DFT results

Formula	Case	Theory	Remark	Result
the reaction HCOOH* → HCOO* + H* on Mo(110) precovered with 1.1 PhMe per nm²	1.75 nm² cell	rev-vdW-DF2	this method missed its lab check on clean surfaces' barriers	energy barrier for the surface reaction from the adsorbed initial state 0.54 eV; reverse barrier referenced to the products adsorbed separately 1.75 eV
surface reaction CNH_ads → CN_ads + H_ads on RuAl(110), Al/Ru termination	-	r²SCAN+rVV10//rev-vdW-DF2	the same calculation in rev-vdW-DF2 missed its lab check; the slab's lower magnetic state isn't used	energy barrier for the surface reaction from the adsorbed initial state 0.63 eV